Computed values

Rb2KFe3O6 (P-1) by PBE+U → magnetic moment 0.42 μB per atom
Al6TeSe3S2, sheet by DFT (r2SCAN) → mean in-plane Young's modulus of the sheet 76.56 N/m
rhombohedral In2Al2O3S3 (R3, No. 146), under 10 GPa by DFT (r2SCAN) → density of states within about 0.2 eV of the Fermi level 0.133 states/eV per atom
trigonal Hf2SnSe6 (P-3m1, No. 164) by hybrid DFT (HSE06) → computed band gap 0.96 eV
delta′-NbN by revPBE → density of states within about 0.2 eV of the Fermi level 0.203 states/eV per atom, mean Fermi velocity 4.473 10⁵ m/s
tetragonal Sr2TiNbO6 (P4/mmm, No. 123), uniaxial ε_[001] = +1.6%, ε_⊥ = 0 by DFT (r2SCAN) → density of states within about 0.2 eV of the Fermi level 0.198 states/eV per atom
rhombohedral Li3In2 (R-3m, No. 166) by LAK → density of states within about 0.2 eV of the Fermi level 0.202 states/eV per atom
TiNbW2S4Se4 (P-6m2) by DFT (LDA) → formation energy -0.95 eV per atom
monoclinic AuIn4 (C2/m, No. 12) by WC → density of states within about 0.2 eV of the Fermi level 0.415 states/eV per atom
orthorhombic Ba3ZrTi2O9 (Pmm2, No. 25) by SevenNet-0 (machine-learned potential) → formation energy -3.17 eV per atom
tetragonal CdSnO2 (P4mm, No. 99) by PBE+D3(BJ) → volume 17.0 Å³ per atom
GaAlCO (P3m1) by PBE+D3(BJ) → formation energy -0.80 eV per atom
hexagonal CaAgAs (P63/mmc, No. 194), +1% uniaxial deformation along [11-20] by SevenNet-l3i5 (machine-learned potential) → energy relative to the unstrained cell 0.492 meV/atom, uniaxial stress, positive in tension 0.695 GPa
hexagonal Zn2PF (P-6m2, No. 187) by DFT (r2SCAN) → volume 16.7 Å³ per atom
cubic perovskite PbZrO3, input space group Pmmm, No. 47 by LAK (remark: doubtful: it includes the strain energy of another functional's geometry) → formation energy -2.79 eV per atom
tetragonal PbTiO3 (P4mm), +1.2% uniaxial strain along [100] by DFT-PBEsol → energy relative to the unstrained cell 0.717 meV/atom, uniaxial stress, positive in tension 1.583 GPa
NaCoF4 (Cmmm), -1% biaxial strain in the (001) plane by MACE-MPA-0 (machine-learned potential) → energy relative to the unstrained cell 0.664 meV/atom, mean in-plane stress, positive in tension -0.775 GPa
tetragonal K2PtH4 (I4/mmm, No. 139) by DFT-PBE → computed smallest direct gap 2.646 eV
rhombohedral Sc2GaAl2N5 (R-3m, No. 166), with the lattice vectors of Sc2InAl2N5 by DFT-PBEsol → lowest optical phonon at the zone centre (negative if imaginary) 81.29 cm⁻¹, mean electronic relative permittivity 8.774, long-wavelength refractive index (mean over directions) 2.962
rhombohedral CuZn6O7 (R3m, No. 160) by MACE-MPA-0 (machine-learned potential) → volume 12.4 Å³ per atom
vacancy-ordered double perovskite Cs2WCl6 by DFT-PBEsol → Poisson's ratio (Hill average) 0.281, longitudinal speed of sound in a polycrystal 2.245 km/s, transverse speed of sound in a polycrystal 1.238 km/s, elastic Debye temperature 134.1 K
rhombohedral HAsTe3 (R-3, No. 148) by vdW-DF-cx → volume 23.9 Å³ per atom
rh-In2O3 by WC → electron effective mass 0.13 electron masses; vs lab value: In2O3 (Ia-3): electron mass = 0.3 m_e (crystalline)
RuNiGe2 (P4/mmm) by DFT-PBE → formation energy -0.11 eV per atom